Task: estimate the PBE0-D3(BJ)//ωB97X-D3(BJ) result for the reaction SFCl(g) + e⁻ → SF⁺(g) + Cl(g) + 2e⁻ (remark: not checked against measurements).
Answer: thermodynamic energy threshold E_thr at 0 K 12.93 eV

Q: What does RPBE give for a Pt adatom on Mo(110) (unreacted with the surface) (remark: the same calculation in r2SCAN+rVV10 missed its lab check)?
A: The E_b = E_slab + E_atom − E_slab+atom is 5.69 eV.

Task: estimate the r2SCAN+rVV10 result for the reaction Si-H + H2 → Si-H + H2 of one molecule with one Si-H bond in hydrogenated amorphous silicon nitride (SiN:H) with 20% H (modelled as Si44N62H26) (at one 1.45 Å bond picked as typical, with the attacked Si bonded to 1 H and 3 N, and the leaving H to 1 Si) (remark: the glass is a bond-switching model).
Answer: ZPE correction to the energy of the unreacted molecule next to the bond (relative to the free gas and bare glass) 0.16 eV

Q: What does PBE0-D3(BJ)//ωB97X-D3(BJ) give for the reactant complex of the gas-phase ligand exchange IrCp(CO)2 + AlH3 → IrH(CO)2 + AlH2Cp (singlet state) (remark: not checked against measurements)?
A: The H(298 K) − ΣH(free reactants, 298 K) is -82.5 kJ mol⁻¹.

Q: What does scalar-relativistic LDA give for a neutral Ga atom interacting with a neutral Au atom in vacuum (lowest state found, head-on (180° c.m. scattering), c.m. energies) (remark: not checked against measurements)?
A: The classical turning point at 1000 eV is 0.672 Å and the classical turning point at 3000 eV is 0.4964 Å.

Task: estimate the r2SCAN+rVV10 result for the perovskite phase of CdSnO3 (fully relaxed, space group Pnma) (remark: not checked against measurements).
Answer: ECoN(Sn) 6, maximum deviation of tin from its ideal crystallographic position 0.00 Å and maximum deviation of oxygen from its ideal crystallographic position 0.68 Å

Q: What does optB88-vdW//r2SCAN+rVV10 give for the reaction HfCp(NMe2)3 → Hf(C5H5)(NMe2)2* + NMe2* (HfCp(NMe2)3 = (cyclopentadienyl)tris(dimethylamido)hafnium) at a full inhibitor layer of acetic acid (bound by AcOH → C2H3O2* + ½ H2; 6.7 per nm²), less one molecule per cell, on bare (111) face of copper (in-plane cell area 1.48 nm²) (remark: not checked against measurements; a product has no bond to the surface, and might desorb; a surface atom is drawn up, over an unknown barrier; the inhibitors move aside, over an unknown barrier)?
A: The ΔE_rxn (separated reactants → adsorbed products) is -0.21 eV.

Q: What does r2SCAN+rVV10 give for one Pd atom on free-standing graphene with a Stone-Wales defect (adsorption configuration, supercell of 72 atoms excluding the adatom)?
A: The work function on the adatom side of the sheet is 3.90 eV.

Q: What does PBE0-D3(BJ)//ωB97X-D3(BJ) give for the dissociative attachment process e + SnH3(NCO) → H + SnH2(NCO)⁻ in the gas phase (remark: not checked against measurements)?
A: The thermodynamic energy threshold E_thr at 0 K is 0.42 eV.

Task: estimate the ωB97X-D3(BJ) result for the transition state for the gas-phase protolysis reaction Ir(CH2CHCH2)(CO)3 + HCOOH → Ir(HCOO)(CO)3 + CH3CHCH2 (singlet pathway).
Answer: breaking Ir–C bond length 2.23 Å, Ir-C Mayer bond order (breaking bond) 0.68, breaking H–O bond length 1.36 Å, H-O Mayer bond order (breaking bond) 0.33, Ir-O distance (forming bond) 2.41 Å and Mayer bond order of the incipient Ir···O bond 0.18

Task: estimate the r2SCAN+rVV10 result for a free-standing (001) film of 2 cation layers cut from α-PbO2-type (Pbcn) GeO2 (indexed on a 4.3 × 5.3 × 4.8 Å cell, bare) (remark: not checked against measurements; the film left that phase as it relaxed, and what it became depends on the search).
Answer: mean nearest-neighbor cation–anion distance in cation layer 1 from the surface (two-face average) 1.754 Å

Q: What does HSE06 ΔSCF on r2SCAN+rVV10 geometries give for a surface Hf atom (bonded to 6 O, and to Cl of the adsorbate; 1.8 Å below the adsorbate-free surface's top heavy atom; one of 2 alike) beside the adsorbed product of the step O-H* + ZrCl4 → O-ZrCl3* + HCl on hydroxylated monoclinic HfO2(-111), with 2.3 terminal OH and 2.3 bridging OH per nm² (coverage 0.76 per nm²) (remark: its lab check passed, but had no case like this; its calibration, in a metal, may not carry over; the product may have lower forms; less sure for a transition metal in a compound)?
A: The Hf 4f7/2 BE (vs. E_vac of the adsorbate-free surface, one-point calibration to experiment) is 21.46 eV.

Task: estimate the LDA result for B-doped wurtzite Al0.67Sc0.33N with B on 16.7% of cation sites ((0001) film with ε_xx = ε_yy = -2% in the film plane, one Al24Sc16B8N48 SQS supercell, all dipoles reversed together via the layered hexagonal structure).
Answer: switched charge density along c divided by two (P_s) 112.3 μC/cm2

Task: estimate the r2SCAN result for P21/c HfO2 with 3.12% of the cations replaced by Mn, charge-balanced by O vacancies at 1.56% site concentration (0 GPa, Hf31MnO63 quasirandom supercell, single configuration).
Answer: average clamped static dielectric constant 17.5, smallest principal static relative permittivity, strain-clamped 14.7, intermediate principal value of the clamped static dielectric tensor 18.2 and largest principal static dielectric constant at fixed strain 19.5

Q: What does optB88-vdW//rev-vdW-DF2 give for the reaction TiCl4(g) + 1/2 [AlCl3]2(g) + 7/2 H2(g) → TiAl(s) + 7 HCl(g) (remark: this method missed its lab check, putting depositions too far uphill)?
A: The E_elec(products) − E_elec(reactants) is 8.16 eV, the Gibbs free energy of reaction at 200 °C and 1 bar partial pressure of each gas is 6.74 eV, the Gibbs free energy of reaction at 300 °C and 1 bar partial pressure of each gas is 6.45 eV and the Gibbs free energy of reaction at 400 °C and 1 bar partial pressure of each gas is 6.16 eV.

Q: What does r2SCAN give for φ-AgIn2 [I4/mcm] (r2SCAN structure)?
A: The ρ₀λ product along a (constant mean free path approximation) is 9.54 ×10⁻¹⁶ Ω m², the ρλ along the c axis at constant λ is 9.72 ×10⁻¹⁶ Ω m² and the ρ_0λ from the directionally averaged conductivity in the constant-mean-free-path approximation is 9.60 ×10⁻¹⁶ Ω m².